{"formula": "ordered Hf₀.₅Zr₀.₅O₂", "sg": "Cmmm", "case": "point defect Wᵢ", "xc": "r2SCAN with HSE06 band edges", "remark": "a lower state may be missing; spin-orbit coupling matters here, and is left out; less sure for a partly filled d or f shell; an unsure finite-size correction; the host's gap may be too narrow", "transition level above valence band (+4/+3) [eV]": 2.80, "transition level below conduction band (+4/+3) [eV]": 2.50}
{"formula": "the reaction CNC* → CN* + C* on Co(0001)", "xc": "r2SCAN+rVV10//rev-vdW-DF2", "remark": "not checked against measurements", "reaction energy (each species adsorbed separately) [eV]": -0.75}
{"formula": "H at the Σ17 (410)[001] symmetric tilt grain boundary in fcc Cu", "case": "at interstitial sites, 3.79 atoms nm⁻² of solute", "xc": "r2SCAN + Landauer transport", "remark": "this method missed its lab check on pure metals' clean boundaries; may not be converged", "specific resistance added to the clean boundary's [fΩ m²]": 0.074, "specific resistance [fΩ m²]": 0.203, "mean electron reflection probability [%]": 18.8, "Landauer conductance per area [×10¹⁵ S/m²]": 0.9227}
{"formula": "SiC", "sg": "P6₃mc", "case": "scandium substituting for silicon at a double Shockley-type stacking fault on (0001), (6,2) in Zhdanov notation,, 4H polytype, Zhdanov notation read towards the Si face, charge state -1, referenced to its bulk cubic site on the lower-energy side of the polar fault", "xc": "r2SCAN (VASP)", "remark": "not checked against measurements; uncertain by about 0.01 eV from the potential step across the fault", "site energy (0.9 Å from the fault's middle towards the anion face, in cubic stacking) [eV]": 0.421, "site energy (1.6 Å from the fault's middle towards the cation face, in cubic stacking) [eV]": 0.354, "site energy (3.5 Å from the fault's middle towards the anion face, in cubic stacking) [eV]": 0.490, "site energy (4.1 Å from the fault's middle towards the cation face, in cubic stacking) [eV]": 0.268, "site energy (13.5 Å from the fault's middle towards the anion face, in hexagonal stacking) [eV]": 0.515}